According to hybrid DFT (HSE06), orthorhombic Ag2BaGeS4(001) surface (I222, No. 23) (4.0 Å thin film) has a calculated min. direct gap of 3.167 eV.